polar orthorhombic (Pca21) Hf0.5Zr0.5O2 with Al on 12.5% of the cation sites and F on 6.25% of the anion sites, no applied stress, one quasirandom Hf14Zr14Al4O60F4 supercell, single-domain homogeneous reversal by way of the T phase (P4_2/nmc) | r²SCAN (remark: the same calculation in r2SCAN+rVV10 missed its lab check; a more distorted form of the stress-free polar phase is lower; the tetragonal structure is distorted; real films switch at far lower fields) | ideal coercive field from the steepest point of the switching energy profile, forward 25.9 MV/cm | backward intrinsic coercive field (maximum-slope estimate from the switching path) 16.0 MV/cm